Calculated properties

We ran HSE06 on r2SCAN+rVV10 geometries on a free-standing (100) film of 3 cation layers cut from brookite (Pbca) TiO2 (indexed on a 9.2 × 5.4 × 5.1 Å cell, bare) (remark: not checked against measurements; these methods wrongly put other TiO2 phases below rutile) and found that its energy relative to the bulk rutile (P42/mnm) phase is 524.3 meV per cation and its energy of the crystal that it was cut from relative to the bulk rutile (P42/mnm) phase is -41.7 meV per cation.